With PBEsol, we obtain for Hf2CS in R-3m, #166 a Debye temperature from elastic wave velocities of 416.0 K.

With PBEsol, we obtain for GaAu3Ba2 in Pmm2, #25 a Debye temperature from elastic wave velocities of 151.7 K.

With HSE06, we obtain for AlMoTi2N2 in Imm2, #44 a Debye temperature from elastic wave velocities of 565.7 K.

With PBEsol, we obtain for PbSiO4 in C222_1, #20 a Debye temperature from elastic wave velocities of 188.0 K.